We ran r²SCAN on MgPdGa4 (Cmcm) and found that its orbital-resolved DOS at E$_F$ for Pd 4d (eV⁻¹ per Pd atom) is 0.14, its orbital-resolved DOS at E$_F$ for Ga 4s (eV⁻¹ per Ga atom) is 0.067 and its orbital-resolved DOS at E$_F$ for Ga 4p (eV⁻¹ per Ga atom) is 0.29.

We ran r²SCAN on VMn$_2$Zn (P4/mmm) and found that its orbital-resolved DOS at E$_F$ for V 3d (eV⁻¹ per V atom) is 0.25, its orbital-resolved DOS at E$_F$ for Mn 3d (eV⁻¹ per Mn atom) is 0.69 and its orbital-resolved DOS at E$_F$ for Zn 3d (eV⁻¹ per Zn atom) is 0.027.

When hexagonal MnNiGe (P6$_3$/mmc) is calculated with r²SCAN, the orbital-resolved DOS at E$_F$ for Mn 3d (eV⁻¹ per Mn atom) is 0.28, the orbital-resolved DOS at E$_F$ for Ni 3d (eV⁻¹ per Ni atom) is 0.34, the orbital-resolved DOS at E$_F$ for Ge 4s (eV⁻¹ per Ge atom) is 0.027 and the orbital-resolved DOS at E$_F$ for Ge 4p (eV⁻¹ per Ge atom) is 0.20.

We ran r²SCAN on HfWCr$_4$ (F$\bar{4}$3m) and found that its orbital-resolved DOS at E$_F$ for Hf 5d (eV⁻¹ per Hf atom) is 0.46, its orbital-resolved DOS at E$_F$ for W 5d (eV⁻¹ per W atom) is 0.59 and its orbital-resolved DOS at E$_F$ for Cr 3d (eV⁻¹ per Cr atom) is 0.86.

When La$_3$Al$_4$Ge$_2$ (C2/m) is calculated with r²SCAN, the orbital-resolved DOS at E$_F$ for La 5d (eV⁻¹ per La atom) is 0.62, the orbital-resolved DOS at E$_F$ for La 4f (eV⁻¹ per La atom) is 0.056, the orbital-resolved DOS at E$_F$ for Al 3p (eV⁻¹ per Al atom) is 0.15, the orbital-resolved DOS at E$_F$ for Ge 4s (eV⁻¹ per Ge atom) is 0.012 and the orbital-resolved DOS at E$_F$ for Ge 4p (eV⁻¹ per Ge atom) is 0.091.

We ran r²SCAN on HfFe$_6$Ga$_6$ (Immm) and found that its orbital-resolved DOS at E$_F$ for Hf 5d (eV⁻¹ per Hf atom) is 0.59, its orbital-resolved DOS at E$_F$ for Fe 3d (eV⁻¹ per Fe atom) is 0.43, its orbital-resolved DOS at E$_F$ for Ga 4s (eV⁻¹ per Ga atom) is 0.033 and its orbital-resolved DOS at E$_F$ for Ga 4p (eV⁻¹ per Ga atom) is 0.20.

We ran r²SCAN on SrAuIn$_2$ (Cmcm) and found that its orbital-resolved DOS at E$_F$ for Sr 4d (eV⁻¹ per Sr atom) is 0.35, its orbital-resolved DOS at E$_F$ for Au 5d (eV⁻¹ per Au atom) is 0.050, its orbital-resolved DOS at E$_F$ for In 5s (eV⁻¹ per In atom) is 0.052 and its orbital-resolved DOS at E$_F$ for In 5p (eV⁻¹ per In atom) is 0.30.

We ran r²SCAN on LaNiIrSnP (P4/nmm) and found that its orbital-resolved DOS at E$_F$ for P 3p (eV⁻¹ per P atom) is 0.36.

We ran r²SCAN on Au$_2$SnBi (R$\bar{3}$m) and found that its orbital-resolved DOS at E$_F$ for Au 5d (eV⁻¹ per Au atom) is 0.097, its orbital-resolved DOS at E$_F$ for Sn 5s (eV⁻¹ per Sn atom) is 0.066, its orbital-resolved DOS at E$_F$ for Sn 5p (eV⁻¹ per Sn atom) is 0.53, its orbital-resolved DOS at E$_F$ for Bi 6s (eV⁻¹ per Bi atom) is 0.017 and its orbital-resolved DOS at E$_F$ for Bi 6p (eV⁻¹ per Bi atom) is 0.69.

We ran r2SCAN+rVV10 on Ag$_2$SnSe$_2$ (C2/c) and found that its orbital-resolved DOS at E$_F$ for Ag 4d (eV⁻¹ per Ag atom) is 0.003, its orbital-resolved DOS at E$_F$ for Sn 5s (eV⁻¹ per Sn atom) is 0.017, its orbital-resolved DOS at E$_F$ for Sn 5p (eV⁻¹ per Sn atom) is 0.025 and its orbital-resolved DOS at E$_F$ for Se 4p (eV⁻¹ per Se atom) is 0.025.

When Y$_8$PtP$_3$Te$_4$ (R$\bar{3}$m) is calculated with r2SCAN+rVV10, the orbital-resolved DOS at E$_F$ for Y 4d (eV⁻¹ per Y atom) is 0.74, the orbital-resolved DOS at E$_F$ for Pt 5d (eV⁻¹ per Pt atom) is 0.13, the orbital-resolved DOS at E$_F$ for P 3p (eV⁻¹ per P atom) is 0.074, the orbital-resolved DOS at E$_F$ for Te 5s (eV⁻¹ per Te atom) is 0.005 and the orbital-resolved DOS at E$_F$ for Te 5p (eV⁻¹ per Te atom) is 0.089.

We ran r²SCAN on TiVInC (P-6m2) and found that its orbital-resolved DOS at E$_F$ for Ti 3d (eV⁻¹ per Ti atom) is 0.55, its orbital-resolved DOS at E$_F$ for V 3d (eV⁻¹ per V atom) is 0.89, its orbital-resolved DOS at E$_F$ for In 5s (eV⁻¹ per In atom) is 0.014, its orbital-resolved DOS at E$_F$ for In 5p (eV⁻¹ per In atom) is 0.11 and its orbital-resolved DOS at E$_F$ for C 2p (eV⁻¹ per C atom) is 0.032.

When Ca$_3$Ni$_2$Ge$_4$ (C2/m) is calculated with r²SCAN, the orbital-resolved DOS at E$_F$ for Ca 3d (eV⁻¹ per Ca atom) is 0.26, the orbital-resolved DOS at E$_F$ for Ni 3d (eV⁻¹ per Ni atom) is 0.50, the orbital-resolved DOS at E$_F$ for Ge 4s (eV⁻¹ per Ge atom) is 0.023 and the orbital-resolved DOS at E$_F$ for Ge 4p (eV⁻¹ per Ge atom) is 0.35.

When WCoP (P$\bar{6}$2m) is calculated with r²SCAN, the orbital-resolved DOS at E$_F$ for W 5d (eV⁻¹ per W atom) is 0.86, the orbital-resolved DOS at E$_F$ for Co 3d (eV⁻¹ per Co atom) is 0.89 and the orbital-resolved DOS at E$_F$ for P 3p (eV⁻¹ per P atom) is 0.049.

When K$_3$SnAs$_3$ (Cm) is calculated with r2SCAN+rVV10, the orbital-resolved DOS at E$_F$ for Sn 5s (eV⁻¹ per Sn atom) is 0.009, the orbital-resolved DOS at E$_F$ for Sn 5p (eV⁻¹ per Sn atom) is 0.047, the orbital-resolved DOS at E$_F$ for As 4s (eV⁻¹ per As atom) is 0.029 and the orbital-resolved DOS at E$_F$ for As 4p (eV⁻¹ per As atom) is 0.21.

When La$_2$Pd$_2$SiP (P$\bar{6}$m2) is calculated with r²SCAN, the orbital-resolved DOS at E$_F$ for La 5d (eV⁻¹ per La atom) is 0.34, the orbital-resolved DOS at E$_F$ for La 4f (eV⁻¹ per La atom) is 0.054, the orbital-resolved DOS at E$_F$ for Pd 4d (eV⁻¹ per Pd atom) is 0.23, the orbital-resolved DOS at E$_F$ for Si 3p (eV⁻¹ per Si atom) is 0.65 and the orbital-resolved DOS at E$_F$ for P 3p (eV⁻¹ per P atom) is 0.24.

When SrHf4Te8 (C2/m) is calculated with r2SCAN+rVV10, the orbital-resolved DOS at E$_F$ for Sr 4d (eV⁻¹ per Sr atom) is 0.16, the orbital-resolved DOS at E$_F$ for Hf 5d (eV⁻¹ per Hf atom) is 0.91, the orbital-resolved DOS at E$_F$ for Te 5s (eV⁻¹ per Te atom) is 0.004 and the orbital-resolved DOS at E$_F$ for Te 5p (eV⁻¹ per Te atom) is 0.093.

We ran r²SCAN on cubic palladium diselenide and found that its orbital-resolved DOS at E$_F$ for Pd 4d (eV⁻¹ per Pd atom) is 0.67 and its orbital-resolved DOS at E$_F$ for Se 4p (eV⁻¹ per Se atom) is 0.50.

When La5Ru3Ge2 (I213) is calculated with r²SCAN, the orbital-resolved DOS at E$_F$ for La 5d (eV⁻¹ per La atom) is 0.90, the orbital-resolved DOS at E$_F$ for La 4f (eV⁻¹ per La atom) is 0.12, the orbital-resolved DOS at E$_F$ for Ru 4d (eV⁻¹ per Ru atom) is 0.66, the orbital-resolved DOS at E$_F$ for Ge 4s (eV⁻¹ per Ge atom) is 0.027 and the orbital-resolved DOS at E$_F$ for Ge 4p (eV⁻¹ per Ge atom) is 0.64.

We ran r²SCAN on Co$_5$Pd (C2/m) and found that its orbital-resolved DOS at E$_F$ for Co 3d (eV⁻¹ per Co atom) is 0.75 and its orbital-resolved DOS at E$_F$ for Pd 4d (eV⁻¹ per Pd atom) is 0.33.

When Mo$_3$Ga$_8$ (C2/m) is calculated with r²SCAN, the orbital-resolved DOS at E$_F$ for Mo 4d (eV⁻¹ per Mo atom) is 0.17, the orbital-resolved DOS at E$_F$ for Ga 4s (eV⁻¹ per Ga atom) is 0.001 and the orbital-resolved DOS at E$_F$ for Ga 4p (eV⁻¹ per Ga atom) is 0.009.

We ran r²SCAN on Pd2Cu5Ag (I4/mmm) and found that its orbital-resolved DOS at E$_F$ for Pd 4d (eV⁻¹ per Pd atom) is 0.17, its orbital-resolved DOS at E$_F$ for Cu 3d (eV⁻¹ per Cu atom) is 0.13 and its orbital-resolved DOS at E$_F$ for Ag 4d (eV⁻¹ per Ag atom) is 0.066.

We ran r²SCAN on Y2Pd2In (C2/c) and found that its orbital-resolved DOS at E$_F$ for Y 4d (eV⁻¹ per Y atom) is 0.66, its orbital-resolved DOS at E$_F$ for Pd 4d (eV⁻¹ per Pd atom) is 0.19, its orbital-resolved DOS at E$_F$ for In 5s (eV⁻¹ per In atom) is 0.021 and its orbital-resolved DOS at E$_F$ for In 5p (eV⁻¹ per In atom) is 0.73.

When Y$_{12}$MgNi$_6$ (Im$\bar{3}$) is calculated with r²SCAN, the orbital-resolved DOS at E$_F$ for Y 4d (eV⁻¹ per Y atom) is 1.27 and the orbital-resolved DOS at E$_F$ for Ni 3d (eV⁻¹ per Ni atom) is 0.50.

When AgZn$_3$Ga$_{12}$ (C2/m) is calculated with r²SCAN, the orbital-resolved DOS at E$_F$ for Ag 4d (eV⁻¹ per Ag atom) is 0.068, the orbital-resolved DOS at E$_F$ for Zn 3d (eV⁻¹ per Zn atom) is 0.012, the orbital-resolved DOS at E$_F$ for Ga 4s (eV⁻¹ per Ga atom) is 0.091 and the orbital-resolved DOS at E$_F$ for Ga 4p (eV⁻¹ per Ga atom) is 0.29.

When CaRhAl$_4$Si$_2$ (P4/mmm) is calculated with r²SCAN, the orbital-resolved DOS at E$_F$ for Ca 3d (eV⁻¹ per Ca atom) is 0.13, the orbital-resolved DOS at E$_F$ for Rh 4d (eV⁻¹ per Rh atom) is 0.096, the orbital-resolved DOS at E$_F$ for Al 3p (eV⁻¹ per Al atom) is 0.16 and the orbital-resolved DOS at E$_F$ for Si 3p (eV⁻¹ per Si atom) is 0.11.

When Ti$_3$NiPt$_2$ (Cmmm) is calculated with r²SCAN, the orbital-resolved DOS at E$_F$ for Ti 3d (eV⁻¹ per Ti atom) is 0.87, the orbital-resolved DOS at E$_F$ for Ni 3d (eV⁻¹ per Ni atom) is 0.55 and the orbital-resolved DOS at E$_F$ for Pt 5d (eV⁻¹ per Pt atom) is 0.22.

We ran r²SCAN on PdPt3Ga (Cmcm) and found that its orbital-resolved DOS at E$_F$ for Pd 4d (eV⁻¹ per Pd atom) is 0.81, its orbital-resolved DOS at E$_F$ for Pt 5d (eV⁻¹ per Pt atom) is 0.78, its orbital-resolved DOS at E$_F$ for Ga 4s (eV⁻¹ per Ga atom) is 0.052 and its orbital-resolved DOS at E$_F$ for Ga 4p (eV⁻¹ per Ga atom) is 0.17.

When Eu$_3$Ni$_4$Ga$_4$ (I$\bar{4}$3m) is calculated with r²SCAN, the orbital-resolved DOS at E$_F$ for Eu 5d (eV⁻¹ per Eu atom) is 0.47, the orbital-resolved DOS at E$_F$ for Eu 4f (eV⁻¹ per Eu atom) is 0.87, the orbital-resolved DOS at E$_F$ for Ni 3d (eV⁻¹ per Ni atom) is 0.42, the orbital-resolved DOS at E$_F$ for Ga 4s (eV⁻¹ per Ga atom) is 0.041 and the orbital-resolved DOS at E$_F$ for Ga 4p (eV⁻¹ per Ga atom) is 0.49.

When Pd$_8$InSn$_2$ (C2/m) is calculated with r²SCAN, the orbital-resolved DOS at E$_F$ for Pd 4d (eV⁻¹ per Pd atom) is 0.32, the orbital-resolved DOS at E$_F$ for In 5s (eV⁻¹ per In atom) is 0.099, the orbital-resolved DOS at E$_F$ for In 5p (eV⁻¹ per In atom) is 0.37, the orbital-resolved DOS at E$_F$ for Sn 5s (eV⁻¹ per Sn atom) is 0.13 and the orbital-resolved DOS at E$_F$ for Sn 5p (eV⁻¹ per Sn atom) is 0.41.

When ZrTa2AlC2 (P63/mmc) is calculated with r²SCAN, the orbital-resolved DOS at E$_F$ for Zr 4d (eV⁻¹ per Zr atom) is 0.18, the orbital-resolved DOS at E$_F$ for Ta 5d (eV⁻¹ per Ta atom) is 0.44, the orbital-resolved DOS at E$_F$ for Al 3p (eV⁻¹ per Al atom) is 0.071 and the orbital-resolved DOS at E$_F$ for C 2p (eV⁻¹ per C atom) is 0.11.

When CaLaIn$_2$ (I4/mmm) is calculated with r²SCAN, the orbital-resolved DOS at E$_F$ for Ca 3d (eV⁻¹ per Ca atom) is 0.23, the orbital-resolved DOS at E$_F$ for La 5d (eV⁻¹ per La atom) is 0.59, the orbital-resolved DOS at E$_F$ for La 4f (eV⁻¹ per La atom) is 0.068, the orbital-resolved DOS at E$_F$ for In 5s (eV⁻¹ per In atom) is 0.027 and the orbital-resolved DOS at E$_F$ for In 5p (eV⁻¹ per In atom) is 0.26.